At the DFT-r2SCAN level, AlGe$_{3}$MoN$_{5}$ in P-1 shows a density ρ of 5.52 g/cm3, a ΔE vs. competing phases of 26 meV atom⁻¹, a cohesive energy of the solid of 4.99 eV per atom and an electronic density of states at the Fermi level N(E$_{F}$) of 0.05 per eV per atom.